Mn₃Sb₂ (R3̄m) by r2SCAN meta-GGA => ρλ product along the least favorable axis 52.4 ×10⁻¹⁶ Ω m²